crystal	symmetry	system	functional	density of states within about 0.4 eV of the Fermi energy [states/eV per atom]
RuV7	#229	neutral ruthenium antisite on the vanadium site (Ru(V)) (next to 2 Ru and 6 V), 32-atom supercell	HSE06	0.953
MgTiPtPd	F-43m	neutral Pt-on-Pd antisite, 32-atom cell	TM	0.753
C2CuSbSc4	#187	neutral scandium-site vacancy (V(Sc)) (site 2 of 2), 32-atom supercell	LDA	0.392
YHf3N4	P63/mmc	neutral Hf vacancy (site 2 of 2), 48-atom cell	r2SCAN	0.245